Computed values

## rhombohedral Bi2Te3 in R-3m, Pd on Bi's site
HSE06 results
nearest-neighbour Pd–Te distance, charge state -3: 2.65 angstrom
Pd off-site displacement, q = -3: 1.65 angstrom